We ran r2SCAN+U on monoclinic CrTaO$_{4}$ [P2$_{1}$/c] and found that its elastic constant C$_{44}$ is 157 GPa, its elastic constant C$_{55}$ is 116 GPa, its elastic constant C$_{66}$ is 197 GPa, its elastic constant C$_{15}$ is 39.0 GPa, its elastic constant C$_{25}$ is -28.3 GPa and its elastic constant C$_{35}$ is 31.4 GPa.

When rhombohedral Ba$_{3}$InRhO$_{6}$ [R$\bar{3}$c] is calculated with DFT (r2SCAN), the elastic constant C$_{11}$ is 180 GPa, the elastic constant C$_{12}$ is 80.9 GPa, the elastic constant C$_{13}$ is 63.3 GPa, the elastic constant C$_{33}$ is 231 GPa, the elastic constant C$_{44}$ is 45.0 GPa and the elastic constant C$_{14}$ is 5.9 GPa.

We ran DFT (r2SCAN) on orthorhombic AgZn$_{5}$Al$_{6}$ [Cmmm] and found that its elastic constant C$_{11}$ is 173 GPa, its elastic constant C$_{12}$ is 50.9 GPa, its elastic constant C$_{13}$ is 49.2 GPa, its elastic constant C$_{22}$ is 172 GPa, its elastic constant C$_{23}$ is 49.9 GPa and its elastic constant C$_{33}$ is 167 GPa.

When tetragonal La$_{2}$Rh$_{5}$As$_{2}$ [P4/mmm] is calculated with DFT (r2SCAN), the elastic constant C$_{11}$ is 204 GPa, the elastic constant C$_{12}$ is 76.3 GPa, the elastic constant C$_{13}$ is 93.1 GPa, the elastic constant C$_{33}$ is 176 GPa, the elastic constant C$_{44}$ is 60.0 GPa and the elastic constant C$_{66}$ is 38.8 GPa.

When In4Sn3O12 [P1] is calculated with DFT (r2SCAN), the elastic constant C$_{11}$ is 245 GPa, the elastic constant C$_{12}$ is 152 GPa, the elastic constant C$_{13}$ is 144 GPa, the elastic constant C$_{22}$ is 254 GPa, the elastic constant C$_{23}$ is 140 GPa and the elastic constant C$_{33}$ is 275 GPa.

We ran DFT (r2SCAN) on Sc2ZrFeCu2Al3 [Amm2] and found that its elastic constant C$_{44}$ is 44.7 GPa, its elastic constant C$_{55}$ is 72.7 GPa and its elastic constant C$_{66}$ is 66.5 GPa.

We ran DFT (r2SCAN) on monoclinic Ce(TeO$_{3}$)$_{2}$ [P2$_{1}$/c] and found that its elastic constant C$_{44}$ is 32.3 GPa, its elastic constant C$_{55}$ is 21.1 GPa, its elastic constant C$_{66}$ is 25.1 GPa, its elastic constant C$_{15}$ is 8.3 GPa, its elastic constant C$_{25}$ is 2.9 GPa and its elastic constant C$_{35}$ is -2.7 GPa.

When rhombohedral Mg$_{2}$HfSnO$_{6}$ [R3] is calculated with DFT (r2SCAN), the elastic constant C$_{15}$ is -3.5 GPa.

We ran DFT (r2SCAN) on cubic Ca$_{3}$Rh$_{4}$Ge$_{4}$ [I$\bar{4}$3m] and found that its elastic constant C$_{11}$ is 173 GPa, its elastic constant C$_{12}$ is 81.8 GPa and its elastic constant C$_{44}$ is 38.4 GPa.

When orthorhombic CsAlH$_{4}$ is calculated with DFT (r2SCAN), the elastic constant C$_{44}$ is 2.8 GPa, the elastic constant C$_{55}$ is 5.3 GPa and the elastic constant C$_{66}$ is 7.8 GPa.

When rhombohedral ordered YTe$_{0.5}$S$_{0.5}$ [R3m] is calculated with r2SCAN+rVV10, the elastic constant C$_{11}$ is 135 GPa, the elastic constant C$_{12}$ is 44.1 GPa, the elastic constant C$_{13}$ is 59.2 GPa, the elastic constant C$_{33}$ is 149 GPa, the elastic constant C$_{44}$ is 65.8 GPa and the elastic constant C$_{14}$ is -10.3 GPa.

When tetragonal HfMn$_{2}$Al$_{5}$ [I4/mmm] is calculated with DFT (r2SCAN), the elastic constant C$_{11}$ is 215 GPa, the elastic constant C$_{12}$ is 43.9 GPa, the elastic constant C$_{13}$ is 55.0 GPa, the elastic constant C$_{33}$ is 198 GPa, the elastic constant C$_{44}$ is 105 GPa and the elastic constant C$_{66}$ is 103 GPa.